hexagonal TaB₂ (space group P6/mmm), F hopping between interstitial positions, at the highest-energy saddle point for 3D diffusion, F coordinated by 2 B / r²SCAN (remark: the real crystal is probably full of vacancies, unlike this ideal one) / ħω of F (softer of two modes perpendicular to the path, fixed host) 46 meV / higher vibrational energy ħω of F perpendicular to the migration path (host atoms fixed) 83 meV